According to PBEsol + non-self-consistent spin-orbit coupling on rescaled r2SCAN geometries, a freestanding [110]-oriented nanowire, 0.47 nm in diameter, of MoSi2 [I4/mmm, #139] (6 atoms per unit cell, composition Mo2Si4) (remark: partly reconstructed from the ideal cut; functionals differ widely on its moments; its moments gain little, and may vanish with more k-points) has a Fermi-level DOS per atom of 0.584 states/(eV atom).

According to r2SCAN+rVV10, the reaction O-HfCl3* + H2O → O-HfCl2(OH)* + HCl (co-reactant's ligand exchange; following O-H* + HfCl4 → O-HfCl3* + HCl; the grafted Hf is bonded to two O and one OH of the surface) on hydroxylated monoclinic ZrO2(001), with 7.5 bridging OH per nm² (1.07 nm² cell) (remark: other bonds change too) has a zero-point energy correction to the activation energy from the adsorbed state of -0.07 eV, a ZPE(TS) − ZPE(separated reactants) of 0.06 eV and a ΔE_ZPE of the overall reaction, from separated reactants to separated products of -0.07 eV.

According to harmonic transition-state theory on rev-vdW-DF2, surface decomposition of CH3Cl* to CH3* + Cl* on the Si termination of CoSi2(111) (remark: this method missed its lab check on barriers) has a 200 °C forward rate constant, log10(k/s⁻¹) of 1.5, a 300 °C forward rate constant, log10(k/s⁻¹) of 3.3, a 400 °C forward rate constant, log10(k/s⁻¹) of 4.5, a log10 of the reverse reaction rate per site in s⁻¹ at unit coverages and 300 °C of -7.4 and a log10 of the reactive sticking coefficient at 300 °C of -8.7.

According to HSE06 on r2SCAN geometries, an O atom (bonded to 1 In, 1 Ga and 1 Zn; 2.80 Å from the defect) at interstitial H (charge -1; as a hydroxyl; nearest metals Zn at 2.5 Å, Zn at 2.5 Å, Zn at 3.2 Å, Ga at 3.6 Å and In at 3.6 Å) in low-density amorphous structure of InGaZnO4 at 4.75 grams per cubic centimetre (remark: such values missed their lab check; a learned potential made the glass; metals trap two of the electrons, and in HSE06 such forms are almost never as stable as charge +1) has a C_Q (e²qQ/h) of ¹⁷O of 3.88 MHz.

According to r2SCAN molecular dynamics, one impact of a neutral 15 eV Ar atom on clean Si(100) surface with the p(2×2) buckled-dimer reconstruction (θ = 0° from the surface normal, impact parameter b = 1.79 Å (Si, top layer) and 0.84 Å (Si, depth 1.4 Å), T_slab = 0 K, depth = 0 at the topmost host atom, negative above) (remark: one trajectory, not a mean) has a projectile's kinetic energy 44.7 fs into the simulation of 7.30 eV, a projectile's kinetic energy 53.8 fs into the simulation of 6.03 eV, a projectile's kinetic energy 84.1 fs into the simulation of 1.95 eV, a projectile's kinetic energy 108.1 fs into the simulation of 1.88 eV, a projectile's kinetic energy 126.1 fs into the simulation of 2.70 eV and a projectile's kinetic energy 162.1 fs into the simulation of 3.07 eV.

At the ωB97M-V/SMD//B3LYP-D4 with 12 explicit outer waters level, the reaction [Ta(C6H6O7)(OH)3(H2O)](aq) ⇌ [Ta(C6H5O7)(OH)3]⁻(aq) + H2O + H⁺(aq) (ligand, in any protonation state: citrate) (remark: this method missed its lab check; the method's mean absolute error on like measurements is 1.6 log units) shows a negative base-10 logarithm of the acid dissociation constant at 25 °C of -1.9 and a standard reaction Gibbs energy at 25 °C of -11.1 kJ/mol.

According to a collision-limit estimate on r2SCAN-D4//PBE0-D3(BJ), the gas-phase reaction InMe2(Me-amd) → InMe2 + Me-amd (Me-amd: N,N'-dimethylacetamidinato) (remark: not checked against measurements) has a log10(k∞,max/s⁻¹) at 200 °C of -16.4, a log10(k∞,max/s⁻¹) at 300 °C of -10.1 and a log10(k∞,max/s⁻¹) at 400 °C of -5.6.

At the DD-r2SCAN level, a complex of a Cl-for-C substitution and the H interstitial in 4H-SiC (most stable geometry for each charge state) (remark: not checked against measurements) shows a defect relaxation volume for q = 0 of 15.0 Å^3, a biaxial strain coefficient of the formation energy, (001) plane, tensile strain positive, charge state q = 0 of -414 meV/%, a strain derivative of the defect formation energy for uniaxial stress along [100] (tensile strain positive), charge state 0, minimum over defect orientations of -181 meV/% and a rate of change of the formation energy with uniaxial-stress tensile strain along [100], q = 0, highest value over orientations of -133 meV/%.

At the r2SCAN+rVV10 level, pseudomorphic Co on Cu(111) shows an in-plane biaxial strain relative to the film's own bulk hcp (0001) (positive = tensile) of 2.2 %.

At the transition-state theory on rev-vdW-DF2//r2SCAN+rVV10 level, the reaction O-[C3H9Si]* + Mo(MeCp)(CO)2(NO) → O-Mo(CO)2(NO)* + [C3H9Si]MeCp (Mo(MeCp)(CO)2(NO) = dicarbonyl(methylcyclopentadienyl)(nitrosyl)molybdenum) at a full inhibitor layer of (dimethylamino)trimethylsilane (bound by SiMe3(NMe2) + H* → SiC3H9* + C2H7N; 2.7 per nm²), less one molecule per cell, on amorphous Al2O3 surface bearing 7.2 OH groups per nm² (1.11 nm² supercell, gas pressure 10 Pa) (remark: not checked against measurements; one patch of a glass that a learned potential made; the slab has a lower form; with estimated vibrations) shows a log10 of the net rate per site in s⁻¹ at 150 °C, ignoring competing reactions of -33.1, a log10 of the net rate per site in s⁻¹ at 250 °C, ignoring competing reactions of -27.3 and a log10 of the net rate per site in s⁻¹ at 350 °C, ignoring competing reactions of -23.3.

According to r2SCAN-D4//ωB97X-D3(BJ), the gas-phase ligand exchange MoCp(CO)2(NO) + AlCl3 → MoCl(CO)2(NO) + AlCpCl2 (remark: not checked against measurements) has a H(TS) − ΣH(isolated starting reactants) at 298 K for step 1 of 2 on the singlet path of 26.3 kJ/mol.

According to r2SCAN-D4/SMD//B3LYP-D4, the cleavage of the Ge–Ge bond in Ge(GeH3)2(OH)-GeH3 (Ge cluster model) by HF in aqueous solution (3 extra explicit H2O, [etchant] = 1 M, direct route, no adduct) (remark: this method missed its lab check; in ωB97M-V/SMD it lies below a neighboring minimum, so is no barrier from that side) has a Gibbs free energy of the second transition state (H transfer) relative to the separated reactants at 25 °C of 114.7 kJ/mol.